Simulation summary

Compound, Case, Method, Remark, Result
CCCHC(O)CO_ads on rhodium (100), -, rev-vdW-DF2, -, net Bader charge on the adsorbate -0.90 e; work function change on adsorption (one adsorbate per 1.16 nm²) 0.10 eV; highest harmonic wavenumber of the adsorbate 3030 cm-1
CH3OH adsorbed on Mo(110) precovered with 5.3 Cl per nm², 1.12 nm² cell, rev-vdW-DF2, -, net Bader charge on the adsorbate 0.00 e; work function change on adsorption -0.46 eV; highest harmonic wavenumber of the adsorbate 3269 cm-1
atomic I adsorbed on Ru(0001) precovered with 4.9 C2H5 per nm², 1.02 nm² cell, rev-vdW-DF2, the layer has a lower arrangement that the search missed; the search may have missed a lower arrangement of the layer, net Bader charge on the adsorbate -0.20 e; work function change on adsorption 0.12 eV; highest harmonic wavenumber of the adsorbate 124 cm-1
NO adsorbed on Ir(111) with a precoverage of 7.8 CO nm⁻², cell cross-section 1.03 nm^2, rev-vdW-DF2, -, net Bader charge on the adsorbate -0.53 e; work function change on adsorption 0.07 eV; highest harmonic wavenumber of the adsorbate 1438 cm-1
"SiH₃CH₃(ads) on CoSi₂(111) (Si-term., 6.3 CH₂CHCH₂/nm² preadsorbed)", cell cross-section 1.12 nm^2, rev-vdW-DF2, the surface itself rearranges; the search may have missed a lower arrangement of the layer, net Bader charge on the adsorbate 0.00 e; work function change on adsorption 0.01 eV; highest harmonic wavenumber of the adsorbate 3027 cm-1